DFT results

At the r²SCAN level, ordered W₀.₅Mo₀.₅ (space group Fd3̄m) shows a bulk modulus of 298 GPa.

At the r²SCAN level, MnGa₆ (space group P2₁/m) shows a bulk modulus of 60 GPa.